First-principles data

vdW-DF3-opt2 run on PtSi2 in Pnnm finished: DOS near E_F (about ±0.4 eV) = 0.342 states/eV per atom
optPBE-vdW run on MgFe₂O₃ in C2/m (remark: not the ground state) finished: DOS near E_F (about ±0.4 eV) = 0.554 states/eV per atom, largest single-site spin moment (m_max) = 3.383 Bohr magnetons
r²SCAN run on Cd₃Au₃Ag₂ in C2/m finished: DOS near E_F (about ±0.4 eV) = 0.268 states/eV per atom, highest Gamma-point phonon wavenumber of the calculated cell = 156.1 cm-1
r²SCAN run on InAlB2Sb4 in Pmm2 finished: DOS near E_F (about ±0.4 eV) = 0.072 states/eV per atom, highest Gamma-point phonon wavenumber of the calculated cell = 510.1 cm-1
HSE06+D3(BJ) run on Y₂HfN₂ in C2/m finished: DOS near E_F (about ±0.4 eV) = 0.434 states/eV per atom
LDA run on SnP in Cm finished: DOS near E_F (about ±0.4 eV) = 0.112 states/eV per atom
OFR2 run on Li₃CrMo₂O₆ in C2/m (remark: not the ground state) finished: DOS near E_F (about ±0.4 eV) = 0.160 states/eV per atom, spin polarisation in the vicinity of the Fermi level = -21.68 %, largest single-site spin moment (m_max) = 2.101 Bohr magnetons
rev-vdW-DF2 run on Pd₄Sn in P2/m finished: DOS near E_F (about ±0.4 eV) = 0.541 states/eV per atom
r²SCAN run on Ti₂Ag₅Au in Cmmm finished: DOS near E_F (about ±0.4 eV) = 0.667 states/eV per atom, spin polarisation in the vicinity of the Fermi level = 35.38 %, highest Gamma-point phonon wavenumber of the calculated cell = 211.6 cm-1, largest single-site spin moment (m_max) = 1.040 Bohr magnetons
vdW-DF run on HfV₂Rh₉ in P3̄m1, under biaxial strain of +1.6% in the (0001) plane, other dimensions fixed finished: DOS near E_F (about ±0.4 eV) = 0.804 states/eV per atom
LDA run on Ca₁₀CuAg in I4/mmm, +2.4% (110) biaxial strain finished: DOS near E_F (about ±0.4 eV) = 1.059 states/eV per atom, strain energy E_s = 6.289 meV/atom, avg. in-plane stress (+ = tension) = 1.129 GPa
r²SCAN run on HfV₂InC in P4/mmm finished: DOS near E_F (about ±0.4 eV) = 0.789 states/eV per atom, highest Gamma-point phonon wavenumber of the calculated cell = 649.1 cm-1